First-principles data

PtCuAl (P3m1) by PBEsol → resistivity times mean free path, ρλ (mean over directions) 8.168 10⁻¹⁶ Ω m², resistivity times mean free path, ρλ (in the basal plane) 8.436 10⁻¹⁶ Ω m², resistivity times mean free path, ρλ (along c) 7.681 10⁻¹⁶ Ω m², Poisson's ratio (Hill average) 0.343, longitudinal speed of sound in a polycrystal 4.674 km/s, transverse speed of sound in a polycrystal 2.285 km/s